We ran HSE06 on r2SCAN geometries on an O atom (bonded to 2 In and 1 Zn; 2.99 Å from the defect) at an O vacancy holding one H (charge +1; as H on metal; the missing O was bonded to 1 In, 1 Ga and 2 Zn; nearest metals Ga at 1.9 Å, Zn at 2.1 Å, Zn at 2.5 Å, In at 2.6 Å and Ga at 3.5 Å) in amorphous InGaZnO4 (cooled at 3 K/ps) (remark: such values missed their lab check; a learned potential made the glass) and found that its quadrupole coupling C_Q of ¹⁷O is 5.82 MHz.